Computed values

TlLa4Te3 (I4/mmm), (100) surface by r2SCAN -> non-dissociative H2 adsorption energy with the r2SCAN functional -0.17 eV
Hf3TaGa2 (Fmm2), (111) surface by r2SCAN -> non-dissociative H2 adsorption energy with the r2SCAN functional -0.26 eV
Bi4Zn2Sr3 (No. 12), (10-1) surface plane by r2SCAN -> non-dissociative H2 adsorption energy with the r2SCAN functional -0.12 eV
VZn2O4 (No. 91), (001) surface plane by r2SCAN -> non-dissociative H2 adsorption energy with the r2SCAN functional -0.13 eV
ZnInGeAs3 (I-42d), (110) surface by r2SCAN -> non-dissociative H2 adsorption energy with the r2SCAN functional -0.05 eV
ScGe2 (No. 63), (111) surface plane by r2SCAN -> non-dissociative H2 adsorption energy with the r2SCAN functional -0.19 eV
MgIn2S4 (Fd-3m), (311) surface by r2SCAN -> non-dissociative H2 adsorption energy with the r2SCAN functional -0.20 eV
YZr2N3 (P-3m1), (01-12) surface by r2SCAN -> non-dissociative H2 adsorption energy with the r2SCAN functional -0.11 eV
Ga2InAs3 (No. 9), (010) surface plane by r2SCAN -> non-dissociative H2 adsorption energy with the r2SCAN functional -0.05 eV
double perovskite Ba2MnWO6 (Fm-3m), (111) surface by r2SCAN -> non-dissociative H2 adsorption energy with the r2SCAN functional -0.08 eV
Ag3BO3 (No. 155), (10-11) surface plane by r2SCAN -> non-dissociative H2 adsorption energy with the r2SCAN functional -0.16 eV
Hf4N3 (R3m), (10-11) surface by r2SCAN -> non-dissociative H2 adsorption energy with the r2SCAN functional -0.30 eV